Q: What does r²SCAN with HSE06's shift give for germanium-tellurium-selenium glass (5 at.% Ge, 79 at.% Te and 16 at.% Se) (remark: a learned potential made the glass)?
A: The n at 1550 nm is 4.490.

Q: What does r²SCAN+rVV10 give for Si₂₂.₉B₉.₁Zn₄.₄O₆₃.₇ glass (remark: a learned potential made the glass)?
A: The ρ is 2.400 g cm⁻³, the Young's modulus is 52.5 GPa, the average cation coordination is 3.70, the mean nearest-neighbour bond distance is 1.604 Å and the formation energy per atom is -2.74 eV/atom.